DFT results

| Compound | System | Functional | Remark | Log10 of the backward rate constant in s⁻¹ (300 °C, per site at unit coverages) |
|---|---|---|---|---|
| HCOOH* dissociation to HCOO* and H* on the PhEt-covered Ru(10-15) surface (1.8 PhEt/nm²) | 1.69 nm² cell, PhEt: ethylbenzene | harmonic transition-state theory on optB88-vdW//rev-vdW-DF2 | the same calculation in rev-vdW-DF2 missed its lab check on clean surfaces' barriers | -5.2 |
| Si2Cl6* dissociation to 2 SiCl3* on the Si termination of NbSi2(10-12), precovered with 3.9 Si per nm² | in-plane cell area 1.53 nm² | harmonic transition-state theory on RPBE//rev-vdW-DF2 | the surface itself rearranges; the search may have missed a lower arrangement of the layer; DFT didn't follow the whole path | -9.7 |
| CH3CH2I* → CH3CHI* + H* on Rh(111) precovered with 9.9 CO/nm² | in-plane cell area 1.01 nm² | harmonic transition-state theory on optB88-vdW//rev-vdW-DF2 | the same calculation in rev-vdW-DF2 missed its lab check on clean surfaces' barriers; the layer rearranges into a higher form than its reference, and a lower one may exist; an adsorbed state may be short-lived | 9.6 |
| Ti(C6H6)2* → Ti(C6H6)* + C6H6* on Si/Ti-terminated Ti5Si3(0001) | - | harmonic transition-state theory on rev-vdW-DF2 | this method missed its lab check on barriers; the program warned about an electronic state | -7.0 |
| HfSi(210) surface step from Hf(CH3)2* + H* to Hf(CH3)* + CH4* (reaction on the Si-terminated slab, bulk cell b < c < a) | - | harmonic transition-state theory on r2SCAN+rVV10//rev-vdW-DF2 | the same calculation in rev-vdW-DF2 missed its lab check on barriers; the saddle is only one stage's, and another may be higher; DFT didn't follow the whole path | 9.2 |
| reaction Ru(chd)(CO)3* → Ru(cyclo[CH2CHCHCHCHCH])(CO)3* + H* on Al/Ru-terminated RuAl(110) | chd: 1,3-cyclohexadiene | harmonic transition-state theory on r2SCAN+rVV10//rev-vdW-DF2 | the same calculation in rev-vdW-DF2 missed its lab check on barriers; a ligand is bound by another atom than usual; the barrier may be far too high, as the path may not begin at the reactant's lowest pose; the slab's lower magnetic state isn't used | -7.0 |
| CH3OH* dissociation to CH3O* + H* on O/Mo(110) with 10.7 O atoms/nm² | in-plane cell area 1.12 nm² | harmonic transition-state theory on rev-vdW-DF2 | this method missed its lab check on clean surfaces' barriers; the layer rearranges into a lower form than its reference; the layer has a lower arrangement that the search missed | -3.1 |
| surface reaction Si3H8* → SiH3SiH2* + SiH3* over Si-terminated tetragonal MoSi2(112) pre-covered by 14.5 F atoms per square nanometre | in-plane cell area 1.24 nm² | harmonic transition-state theory on RPBE//rev-vdW-DF2 | the surface itself rearranges; the layer rearranges into a higher form than its reference, and a lower one may exist; an adsorbed state may be short-lived; the layer has a lower arrangement that the search missed; counts from the reactant's rearranged layer; may include a further rebuilding of the surface; no saddle, and the path may rise further | 7.8 |